formula, symmetry, functional, result
orthorhombic VOF, Cmmm, HSE06, calculated Eg 1.26 eV
orthorhombic LaLiTe₂, Pnma, PBE, volume per atom 31.2 Å^3/atom